DFT results

compound  case  theory  remark  principal ⁶⁹Ga hyperfine value (smallest in size) [MHz]  principal ⁶⁹Ga hyperfine value (middle in size) [MHz]  principal ⁶⁹Ga hyperfine value (largest in size) [MHz]
GaN (gallium(III) nitride)  complex formed by Li substituting for Ga and P substituting for N (Li_Ga–P_N), charge -1, spin 1/2, about C3v symmetry, nucleus: Ga with 3 N at 1.93 to 1.95 Å and 1 P at 2.24 Å, 2.24 Å from the atom with the most spin, mean of 3 alike  hybrid DFT (HSE06)  the isotropic part lacks core polarization  -11.3  -26.6  -27.0